formula  system  theory  remark  adsorbate-induced shift in the spin moment of the FM slab [μB per molecule]
Co(0001) (clean surface)  ordered monolayer of the phosphonic acid C8H19O3P (R-PO(OH)2 → RPO3* + H2, R = octyl), packing density 3.17 molecules/nm², 1 per supercell  rev-vdW-DF2  not checked against measurements; uncertain by about 0.2 μB  0.1